Calculated properties

CsAs₂Se₃ (space group #62), substitutional antimony impurity at the selenium site, multiplicity 4, Wyckoff letter c, fractional position 0.09, 0.25, 0.59; r2SCAN+rVV10 with HSE06 band edges; luminescence band width at room temperature for capture of an electron by the defect with charge 0: 0.29 eV
Mo₀.₇₇₈Ta₀.₂₂₂Si₂ (space group #180), randomly substituted solid solution; r2SCAN (remark: Its Ta was calculated without spin, though such an ion may have a moment. In our three tests the state with spin was the lower, so these values may be a wrong state's); cell volume per atom: 13.5 A^3/atom
hexagonal Ga₂S₃ (space group #169), substitutional nickel impurity at the gallium site, Wyckoff 6a (0.02, 0.36, 0.66), at the chemical potential limit that most favors the defect; r2SCAN with HSE06 band edges; formation energy E_f of the defect with charge +2 for a Fermi level at the top of the valence band: 1.73 eV; formation energy E_f of the defect with charge +1 for a Fermi level at the top of the valence band: 1.03 eV; formation energy E_f of the defect with charge 0 for a Fermi level at the top of the valence band: 1.17 eV; formation energy E_f of the defect with charge -1 for a Fermi level at the top of the valence band: 2.02 eV; formation energy E_f of the defect with charge -2 for a Fermi level at the top of the valence band: 4.43 eV; formation energy E_f of the defect with charge -3 for a Fermi level at the top of the valence band: 7.55 eV
H-type La₂Si₂O₇ (space group #2), substitutional chlorine impurity at the oxygen site, 2i site at (0.06, 0.98, 0.15), under the growth conditions most favorable for the defect; r2SCAN with HSE06 band edges; formation energy E_f of the defect with charge +1 for a Fermi level at the top of the valence band: -2.36 eV; formation energy E_f of the defect with charge -1 for a Fermi level at the top of the valence band: 7.01 eV